Simulation summary

Q: What does r²SCAN+rVV10 with HSE06 band edges give for Pm-3m LaB6(111) on P3121 Se(10-10) (remark: this method failed a lab check: a barrier's change between two metals on one substrate)?
A: The ΦBn is 1.33 eV and the ΦBp is 0.243 eV.

Q: What does r²SCAN+rVV10 with HSE06 band edges give for P63/mmc Tm(0001) on Ia-3 Y2O3(110) (remark: this method failed a lab check: a barrier's change between two metals on one substrate; 4f levels left out)?
A: The ΦBn is 0.825 eV and the ΦBp is 4.85 eV.

Q: What does r²SCAN+rVV10 with HSE06 band edges give for the LaZn(100) (Pm-3m)/SrSnO3(010) (Pnma) interface (remark: this method failed a lab check: a barrier's change between two metals on one substrate)?
A: The ΦBn is -0.0833 eV and the ΦBp is 3.66 eV.

Q: What does r²SCAN with HSE06 band edges give for In2AsP(001) with a MoN overlayer (remark: this method failed a lab check: a barrier's change between two contacts on one III–V crystal; this method failed a lab check: a barrier's change between two nitrides or other such compounds on Si or Ge)?
A: The ΦBn is -0.100 eV and the ΦBp is 0.851 eV.

Q: What does r²SCAN+rVV10 with HSE06 band edges give for TiAl(101) on a MgAl2O4(001) (spinel type) substrate?
A: The ΦBn is 2.57 eV.

Task: estimate the r²SCAN+rVV10 with HSE06 band edges result for the NbPd3(101) (I4/mmm)/GeO2(100) (P42/mnm) interface (remark: this method failed a lab check: a barrier's change between two metals on one substrate).
Answer: ΦBn 0.200 eV and ΦBp 3.55 eV

Q: What does r²SCAN+rVV10 with HSE06 band edges give for the NdTe(100) (Fm-3m)/SrSe(100) (Fm-3m) interface (remark: this method failed a lab check: a barrier's change between two metals on one substrate; 4f levels left out)?
A: The ΦBn is 0.225 eV and the ΦBp is 2.72 eV.

Task: estimate the r²SCAN+rVV10 with HSE06 band edges result for Au(111) on an YAlO3(001) (orthorhombic perovskite type) substrate.
Answer: ΦBn 4.22 eV

Q: What does r²SCAN+rVV10 with HSE06 band edges give for Pm-3m Pd3Sn(100) on Pnma SrHfO3(010) (remark: this method failed a lab check: a barrier's change between two metals on one substrate)?
A: The ΦBn is 3.19 eV and the ΦBp is 2.55 eV.

Task: estimate the r²SCAN+rVV10 with HSE06 band edges result for TaN(100)/monolayer ZrSe2 (remark: this method failed a lab check: a barrier's change between two contacts, against spectra).
Answer: ΦBn 0.230 eV and ΦBp 0.812 eV

Q: What does r²SCAN+rVV10 with HSE06 band edges give for Im-3m W(110) on P4/nmm TmOI(001) (remark: this method failed a lab check: a barrier's change between two metals on one substrate; 4f levels left out)?
A: The ΦBn is 0.842 eV and the ΦBp is 3.17 eV.

Q: What does r²SCAN+rVV10 with HSE06 band edges give for I4/mmm Hf3Te2(001) on Fm-3m MgO(100) (remark: this method failed a lab check: a barrier's change between two metals on one substrate)?
A: The ΦBn is 4.55 eV and the ΦBp is 2.14 eV.

Task: estimate the r²SCAN+rVV10 with HSE06 band edges result for the MoC(11-20) (P-6m2)/BN(0001) (P63/mmc) interface (remark: this method failed a lab check: a barrier's change between two metals on one substrate).
Answer: ΦBn 2.70 eV and ΦBp 2.81 eV

Q: What does r²SCAN+rVV10 with HSE06 band edges give for monolayer MoS2 on ZrN(100) (remark: this method failed a lab check: a barrier's change between two contacts, against spectra)?
A: The ΦBn is 0.224 eV and the ΦBp is 1.85 eV.

Task: estimate the r²SCAN+rVV10 with HSE06 band edges result for the SiTe2(10-10) (P-3m1)/AlN(10-10) (P63mc) interface (remark: this method failed a lab check: a barrier's change between two metals on one substrate).
Answer: ΦBn 3.07 eV and ΦBp 2.58 eV

Q: What does r²SCAN+rVV10 with HSE06 band edges give for Fm-3m Pd(111) on P42/nmc ZrO2(101) (remark: this method failed a lab check: a barrier's change between two metals on one substrate)?
A: The ΦBn is 2.50 eV and the ΦBp is 3.20 eV.

Q: What does r²SCAN+rVV10 with HSE06 band edges give for the Au(100) (Fm-3m)/LiF(100) (Fm-3m) interface (remark: this method failed a lab check: a barrier's change between two metals on one substrate)?
A: The ΦBn is 6.65 eV and the ΦBp is 5.20 eV.

Q: What does r²SCAN with HSE06 band edges give for CdSe(10-10) with a PtSi overlayer (remark: this method failed a lab check: a barrier's change between two contacts on one III–V crystal; this method failed a lab check: a barrier's change between two nitrides or other such compounds on Si or Ge)?
A: The ΦBn is 0.257 eV and the ΦBp is 1.16 eV.

Q: What does r²SCAN with HSE06 band edges give for CoSi2 on CdSe(10-10) (remark: this method failed a lab check: a barrier's change between two contacts on one III–V crystal; this method failed a lab check: a barrier's change between two nitrides or other such compounds on Si or Ge)?
A: The ΦBn is -0.00481 eV and the ΦBp is 1.42 eV.

Task: estimate the r²SCAN+rVV10 with HSE06 band edges result for I4/mmm Pt2Si(100) on Pnma CaZrO3(010), fit 4 (remark: this method failed a lab check: a barrier's change between two metals on one substrate).
Answer: ΦBn 2.54 eV and ΦBp 3.09 eV

Q: What does r²SCAN+rVV10 with HSE06 band edges give for the Mo2N(001) (I41/amd)/MgO(100) (Fm-3m) interface (remark: this method failed a lab check: a barrier's change between two metals on one substrate)?
A: The ΦBn is 1.81 eV and the ΦBp is 4.88 eV.

Experimentally, Au on GaSb has a Schottky barrier for electrons of 0.6 eV (298 K, vacuum-cleaved surface, photoresponse) and a Schottky barrier for holes of 0.1 eV (excess group-V element expected at interface).
Task: estimate the r²SCAN+rVV10 with HSE06 band edges result for the Au(111) (Fm-3m)/GaSb(111)A (F-43m) interface (remark: this method failed a lab check: a barrier's change between two metals on one substrate).
Answer: ΦBn 0.474 eV and ΦBp 0.140 eV

Q: What does r²SCAN+rVV10 with HSE06 band edges give for the NiSb(10-11) (P63/mmc)/ZrO2(111) (P21/c) interface (remark: this method failed a lab check: a barrier's change between two metals on one substrate)?
A: The ΦBn is 1.47 eV and the ΦBp is 3.73 eV.

Task: estimate the r²SCAN+rVV10 with HSE06 band edges result for monolayer PtSe2 on NiTe2 (remark: this method failed a lab check: a barrier's change between two contacts, against spectra).
Answer: ΦBn 0.696 eV and ΦBp 1.05 eV